formula, symmetry, case, theory, remark, result
CaAg₄Zn₂ intermetallic, I4/mmm, -, DFT-r2SCAN, -, electron–phonon coupling constant λ 0.39; relative contribution of the three lowest phonon branches to λ 31 %; superconducting transition temperature 0.13 K; superconducting critical temperature Tc (anisotropic calculation) 0.15 K; critical temperature Tc estimated with McMillan's equation 0.16 K; Allen-Dynes superconducting critical temperature 0.16 K
Ag₂CdGeTeSe₃, Cm, -, HSE06 with spin–orbit coupling, -, intrinsic Seebeck coefficient at 600 K with DOS scattering -544 μV/K; intrinsic Seebeck coefficient at 900 K with DOS scattering -354 μV/K
Cu3NbSe3S, R3m, -, DFT-r2SCAN, -, optical dielectric constant 6.76; ionic dielectric constant ε_ion 0.28; refractive index n 2.60; n_max − n_min 0.027; normal-incidence reflectance below the band gap 0.197; αe 27.8 Å³ per formula unit
InGaP2S8, P222, -, r2SCAN and r2SCAN+rVV10, -, highest polar LO phonon frequency 582 1/cm
calcium palladium silicide CaPd₂Si₂, I4/mmm, -, DFT-r2SCAN, -, rms Fermi velocity 0.61 ×10⁶ m/s; logarithmic moment ωln of the Eliashberg function 17 meV; root-mean-square phonon energy ħω_2 weighted by electron–phonon coupling 24 meV; λ⟨ω²⟩ 270 meV²; phonon energy at which the cumulative electron-phonon coupling λ(ω) reaches half its total 15 meV; phonon cutoff energy 47 meV
Cu₃AsS₄, P-43m, -, r2SCAN with spin–orbit coupling, "The undoped crystal's own electrons and holes change the coefficient by 10 μV/K or more up to 10²¹ per cm³ at 300 K, up to 10²¹ at 600 K and up to 10²¹ at 900 K, and the second set's often at heavier doping and lower temperature too. Those values hang on the overlap, and on giving electrons and holes the same relaxation time. r2SCAN can close a real gap. HSE06 gives these bands no gap", intrinsic Seebeck coefficient at 300 K with DOS scattering 2 μV/K; intrinsic Seebeck coefficient at 600 K with DOS scattering -16 μV/K; intrinsic Seebeck coefficient at 900 K with DOS scattering -27 μV/K
Mg2CoTa2O8, C2/c, at 300 K, r2SCAN+U, -, phononic part of the thermal conductivity for heat flow along the crystallographic a axis 4.4 W/m-K; phonon thermal conductivity along b 4.5 W/m-K; lattice thermal conductivity along [001] 6.0 W/m-K
lithium calcium hafnium fluoride Li₂CaHfF₈, I-4, temperature: 300 K, DFT-r2SCAN, -, percentage ratio of third-order to harmonic forces under classical thermal sampling 18; four-phonon percentage of the total scattering rate of heat-carrying phonons 7; percentage of κ_lat carried by phonon coherences 12
KNaGeO₃, Pna2₁, -, DFT-r2SCAN, -, average on-site force constant of K 39 N/m; average on-site force constant of Na 63 N/m; average on-site force constant of Ge 585 N/m; average on-site force constant of O 230 N/m
silver copper scandium oxide AgCuSc₂O₄, P-6m2, temperature: 600 K, DFT-r2SCAN, -, phonon frequency below which 50% of the heat is carried for a grain size of 100 nm 134 1/cm; phonon frequency below which 90% of the heat is carried for a grain size of 100 nm 328 1/cm
NASICON-type KSn₂(PO₄)₃, -, mobile electrons, HSE06 with spin–orbit coupling, -, thermopower at 300 K for a doping level of 1e+18 cm⁻³ -410 μV/K; thermopower at 300 K for a doping level of 1e+19 cm⁻³ -219 μV/K; thermopower at 300 K for a doping level of 1e+20 cm⁻³ -72 μV/K
gold scandium oxide AuSc₃O₆, P-1, temperature: 300 K, DFT-r2SCAN, -, percentage ratio of third-order to harmonic forces under classical thermal sampling 15; four-phonon percentage of the total scattering rate of heat-carrying phonons 5; percentage of κ_lat carried by phonon coherences 6